With HSE06 on r2SCAN geometries, we obtain for an O atom (bonded to 1 In and 2 Ga; to 1 In and 3 Ga without the defect; 3.25 Å from the defect) at interstitial H (charge +1; as a hydroxyl; nearest metals Ga at 2.4 Å, In at 2.7 Å, Ga at 2.8 Å, In at 2.9 Å and In at 3.1 Å) in indium gallium oxide (amorphous, 1 In per 1 Ga) (remark: such values missed their lab check; a learned potential made the glass; includes a lasting rearrangement of the glass) a ¹⁷O quadrupolar coupling constant C_Q of 3.94 MHz.

Calculations on Co(0001) with adsorbed CCCHCO with RPBE//rev-vdW-DF2 (remark: the same calculation in rev-vdW-DF2 missed its lab check) yield a formation energy (gas-phase references: CH4, H2O, H2) of 7.35 eV.